* Cu₂HfSe₂Te [C2/m]: PBEsol (remark: doubtful: the gap is so narrow that the bands may be crossed or inverted) calculated bandgap energy 0.07 eV
* Ba-Mg-Zn-Al compound Ba₂MgZn₃Al₄ [P-4m2], neutral aluminum self-interstitial, 30-atom supercell, referenced to the pure elements: HSE06 (remark: doubtful: it includes the strain energy of another functional's geometry) formation energy E_f 0.37 eV
* Sc-Pd-Cu-Sn compound ScPdCuSn [F-43m], (110)-oriented surface, 9.1 Å thick film: HSE06 E_vac − E_F 4.15 eV
* Zr₂Si (dizirconium silicide) [I4/mcm], indium replacing silicon, sublattice concentration 1/8: r2SCAN lattice constant a 6.672 Å, unit-cell parameter c 5.352 Å, avg. dopant–NN distance (10 neighbors) 2.885 Å, volumetric strain based on volume per atom 2.357 %
* Ba-Ag-Al compound BaAg₂Al₂ [P4/nmm], (100)-oriented surface, 9.2 Å thick film: r2SCAN+SOC (remark: doubtful: it includes the strain energy of another functional's geometry) surface energy 0.79 J m-2
* La4Zn2In [R-3m], (0001) surface, 8.4 Å film: r2SCAN electronic DOS in a window of about ±0.2 eV centered on the Fermi energy 1.411 states/eV per atom
* Cs₂PbF₂Cl₂ (100) surface [I4/mmm], 7.3 Å thick film: HSE06 surface energy 0.20 J m-2
* Co-Pt-Cu compound CoPt₂Cu [R3m], (11-20)-oriented surface, 8.0 Å thick film: r2SCAN+rVV10 E_vac − E_F 4.83 eV
* HgZn₇SeTe₇ [Pm]: r2SCAN calculated widest gap in the density of states around E_F 1.004 eV, calculated energy separation between the highest filled and lowest empty states 1.004 eV
* Sr2Zr3O8 [C2/m], (110) surface, 5.6 Å film: r2SCAN+D3(BJ) electron affinity (EA) 1.67 eV
* beryllium tin antimonide (BeSnSb₂) [I-42d]: r2SCAN mean atomic volume 28.2 Å³ per atom
* wurtzite AlN [P63mc]: PBEsol electron effective mass 0.30 m₀
* hafnium carbide (Hf₄C₃) [R-3m], (10-11)-oriented surface, 5.6 Å thick film: r2SCAN avg. NN distance r_NN 2.132 Å, slab thickness d between the centres of the outermost atoms 4.963 Å, smallest interatomic separation 2.034 Å
* C15 CaPd₂ [Fd-3m]: LDA electronic DOS in a window of about ±0.4 eV centered on the Fermi energy 0.510 states/eV per atom
* zirconium iridium silicide (ZrIrSi) [Pnma], (100)-oriented surface, 13.0 Å thick film: HISS+SOC E_vac − E_F 4.96 eV
* LaLuO₃ (lanthanum lutetium oxide) [R-3]: MACE-MPA-0 (machine-learned potential) mean atomic volume 15.5 Å³ per atom